First-principles data

1. cubic ordered GaSb0.25As0.75 in #215: HSE06 with spin-orbit coupling calculated Eg 0.7 eV [experiment: GaSb0.25As0.75 (alloy, F-43m): band gap 1.08 eV (film, 300 K, photoemission)]
2. perovskite VDyO3: r²SCAN formation energy per atom -3.3 eV per atom